We ran DFT-PBEsol on ordered Ta0.25Nb0.75N (C2, #5) (C2 ordering, 50% unlike pairs) and found that its electronic density of states near the Fermi level (within about 0.4 eV) is 0.112 states/eV per atom.

When CGe8Si7 (Cm, #8) (at a pressure of 4 GPa) is calculated with MS2, the electronic density of states near the Fermi level (within about 0.4 eV) is 0.051 states/eV per atom.

When Fe2OSe (Cmmm) is calculated with DFT-r2SCAN, the electronic density of states near the Fermi level (within about 0.4 eV) is 0.365 states/eV per atom and the max. atomic spin moment ms is 2.945 Bohr magnetons.

When ZrTi4V2N7 (R3m) is calculated with WC, the electronic density of states near the Fermi level (within about 0.4 eV) is 0.525 states/eV per atom.

When YPd3N2I2 (Cc) (-4.5% biaxial strain in the (001) plane, other dimensions held) is calculated with DFT-PBE, the electronic density of states near the Fermi level (within about 0.4 eV) is 0.442 states/eV per atom, the elastic strain energy is 24.59 meV per atom and the average in-plane normal stress (+ tensile, − compressive) is -4.043 GPa.

When lithium (Li) (Im-3m, #229) (input structure in space group I-43d) is calculated with DFT-PBEsol, the electronic density of states near the Fermi level (within about 0.4 eV) is 0.477 states/eV per atom and the E − E_bcc is 0.57 meV per atom.

We ran DFT (LDA) on N5Ti8 (P-4m2, #115) (-0.75% isotropic strain within the (100) plane) and found that its electronic density of states near the Fermi level (within about 0.4 eV) is 0.569 states/eV per atom.

We ran rev-vdW-DF2 on In2O3Te (Pma2, #28) and found that its electronic density of states near the Fermi level (within about 0.4 eV) is 0.048 states/eV per atom.

We ran optB88-vdW on Re2WMoTe8 (Pm) (at 6 GPa) and found that its electronic density of states near the Fermi level (within about 0.4 eV) is 0.404 states/eV per atom.

When CoAl2 (C2/c) (on the lattice of CoIn2) is calculated with RPBE (remark: doubtful), the electronic density of states near the Fermi level (within about 0.4 eV) is 0.843 states/eV per atom.

When AgBrInP (P2/m, #10) (at a pressure of 6 GPa) is calculated with PBEsol+D3(BJ), the electronic density of states near the Fermi level (within about 0.4 eV) is 0.268 states/eV per atom.

When ordered Mo0.75W0.25O2 (Immm, #71) (at a pressure of 20 GPa) is calculated with DFT-PBEsol, the electronic density of states near the Fermi level (within about 0.4 eV) is 0.276 states/eV per atom.

When As2Co2IrNi (P-62m, #189) (+1% isotropic strain within the (0001) plane) is calculated with DFT-PBE (remark: doubtful), the electronic density of states near the Fermi level (within about 0.4 eV) is 0.867 states/eV per atom and the spin polarization near the Fermi level is -46.00 %.

When Hg3NaO2 (Pmma, #51) (in the InHg3O2 lattice) is calculated with DFT-PBE (remark: doubtful), the electronic density of states near the Fermi level (within about 0.4 eV) is 0.612 states/eV per atom.

We ran DFT-r2SCAN on Hf4N7Ti3 (R-3m, #166) and found that its electronic density of states near the Fermi level (within about 0.4 eV) is 0.346 states/eV per atom.

When RuPt2Ni3Si6 (P4mm) is calculated with DFT-PBEsol, the electronic density of states near the Fermi level (within about 0.4 eV) is 0.291 states/eV per atom, the spin polarization near the Fermi level is 8.41 % and the max. atomic spin moment ms is 0.410 Bohr magnetons.

When NbSTe (P-3m1, #164) (P3m1 ordering, 25% unlike pairs) is calculated with rev-vdW-DF2, the electronic density of states near the Fermi level (within about 0.4 eV) is 0.675 states/eV per atom.

We ran DFT (LDA) on HgSi4 (Ccce, #68) (in the CuSi4 lattice) and found that its electronic density of states near the Fermi level (within about 0.4 eV) is 0.396 states/eV per atom.

When Ge3Pt7Si5Ti (Pm, #6) (ε_[100] = +1.5%, uniaxial) is calculated with DFT (LDA), the electronic density of states near the Fermi level (within about 0.4 eV) is 0.406 states/eV per atom, the elastic strain energy is 1.480 meV per atom and the uniaxial normal stress (compression negative) is 1.967 GPa.

We ran DFT-r2SCAN on MoC (P3m1) (+3% biaxial strain in the (0001) plane, other dimensions held) (remark: doubtful: the average over energy may be far from the value at the Fermi level itself, and can even change the other way) and found that its electronic density of states near the Fermi level (within about 0.4 eV) is 0.432 states/eV per atom.

We ran DFT-PBEsol on MoS8Ta3 (Immm, #71) (at a pressure of 20 GPa) and found that its electronic density of states near the Fermi level (within about 0.4 eV) is 0.484 states/eV per atom.

We ran DFT-PBE on CrMo5N8W2 (Pm, #6) (ε_[010] = -2%, uniaxial) and found that its electronic density of states near the Fermi level (within about 0.4 eV) is 0.427 states/eV per atom.

We ran DFT-r2SCAN on Ge3Pd6Si3Zr (P-6m2, #187) and found that its electronic density of states near the Fermi level (within about 0.4 eV) is 0.449 states/eV per atom.

When La5Sb3 (P6_3/mcm, #193) is calculated with DFT-PBE (remark: doubtful), the electronic density of states near the Fermi level (within about 0.4 eV) is 0.985 states/eV per atom.